Simulation summary

formula, symmetry, system, functional, remark, result
trigonal Al7BN8, "P3m1, trigonal", -, r2SCAN meta-GGA, without LO-TO splitting, highest optical phonon frequency at Γ 827 cm⁻¹
rhombohedral Bi2TeS2, "R3m, rhombohedral", -, HSE06 hybrid DFT, -, calculated band gap E_g 1.16 eV
tetragonal silver pertechnetate, "I41/amd, tetragonal", -, HSE06 hybrid DFT, -, calculated band gap E_g 3.13 eV
rhombohedral Fe(OH)F, "R3m, rhombohedral", -, HSE06 hybrid DFT, -, calculated band gap E_g 3.46 eV
tetragonal ZnSnTeO6, "P42nm, tetragonal", temperature: 300, Boltzmann equation in the hybrid HSE06, -, "HSE06-BTE ⟨κ_l⟩ at 300 K 14.32 W/(m K); lattice thermal conductivity along the least conductive direction at 300 K (BTE, HSE06) 14.21 W/(m K); κ_L,max/κ_L,min at 300 K (HSE06, BTE) 1.02; HSE06-BTE average phonon linewidth normalized by frequency at 300 K 1.26 %; proportion of lattice thermal conductivity due to interband phonon tunnelling at 300 K (Boltzmann transport, HSE06) 2.48 %"
rhombohedral TmCuZnS3, "R3m, rhombohedral", temperature: 300, HSE06 hybrid DFT, -, "highest principal lattice thermal conductivity at 300 K from the Peierls–Boltzmann equation with the HSE06 hybrid functional 4.89 W/(m K); isotopically pure mean κ_L at 300 K (HSE06, BTE) 4.37 W/(m K); relative weight of the four-phonon channel in the scattering of phonons that carry heat, from HSE06-based Boltzmann transport at 300 K 20.8 %; Λ at κ_cum/κ_L = 0.5 (HSE06 phonon BTE, 300 K) 73.4 nm; HSE06 lattice thermal conductivity in the a direction at 300 K from the phonon BTE 4.89 W/(m K); b-axis lattice thermal conductivity at 300 K (HSE06, phonon BTE) 4.89 W/(m K)"
trigonal Ba2LaAs2Cl, "P-3m1, trigonal", -, DFT (PBEsol), -, density ρ 5.09 g/cm³; energy above the lowest-energy combination of other phases 19 meV/atom
tetragonal Mg2SeS, "P-4m2, tetragonal", -, r2SCAN meta-GGA, -, bulk elastic modulus 54 GPa